Computed values

At the r2SCAN+rVV10 and PBEsol+U level, CuMnInTe3 (space group Cm) (remark: signs depend on the cell's orientation) shows a piezoelectric stress constant (e31) of 0.05 C m⁻², a piezoelectric stress constant (e32) of -0.03 C m⁻², a piezoelectric stress constant (e33) of -0.08 C m⁻² and a piezoelectric stress constant (e35) of -0.03 C m⁻².
At the r²SCAN level, Cu3VTeS3 (space group R3m, no. 160) (remark: signs depend on the cell's orientation) shows a piezoelectric stress constant (e15) of -0.05 C m⁻², a piezoelectric stress constant (e22) of -0.12 C m⁻², a piezoelectric stress constant (e31) of -0.12 C m⁻² and a piezoelectric stress constant (e33) of 0.02 C m⁻².